Computed values

Calculations on a Ru atom (in O3Ru; bonded to 3 O, and to Si of the surface) of reacted RuO4 (split into O2Ru (on Si) and 2 × O (on Si)) on Si(100)-(2×1) with one OH and one H coadsorbed on each dimer in a non-alternating arrangement along the row (coverage = 0.85/nm2) with r2SCAN ΔSCF on r2SCAN+rVV10 geometries (remark: not checked against measurements; other products may be lower; less sure for a transition metal in a compound) yield a Ru 3d5/2 BE shift, initial-state part (reference: Ru bonded to 4 O in gas-phase RuO₄) of -8.61 eV.